Computed values

crystal, system, functional, remark, result
extra hydrogen atom in an interstitial position near the Al₂O₃/SiC(0001) boundary (4H polytype), "4.6 Å deep in amorphous Al₂O₃, counted from interface 2 (C face (0001̄) of 4H-SiC), coordinated by 1 O at charge +1, by 1 O at charge -1", DFT-r2SCAN, "one site in one model; includes a wider rearrangement of the stack; involves a charge that breaks a bond of the interface's own; the H stays a proton, with its electrons on the stack's own atoms; not converged with the cell's size; its depth differs with its charge; the same calculation in HSE06 missed its lab check", E(+1/-1) − EV in terms of the 4H-SiC valence band edge 0.14 eV
Si vacancy (V_Si) near the SiO₂/4H-SiC(11̄00) interface, "4H-SiC side of interface 2, depth 5.6 Å, site with 4 C neighbors", DFT-HSE06, one site in one model; this method missed its lab check, "E(-1/-2) − EV in terms of the 4H-SiC valence band edge 2.48 eV; EC − ε(-1/-2) of 4H-SiC 0.65 eV; thermodynamic charge-state transition energy (-1/-2) measured from the valence band top of amorphous SiO₂ 4.97 eV; thermodynamic transition level (-1/-2), energy below the conduction band minimum of amorphous SiO₂ 2.50 eV; E(-2/-3) − EV in terms of the 4H-SiC valence band edge 2.84 eV; EC − ε(-2/-3) of 4H-SiC 0.29 eV"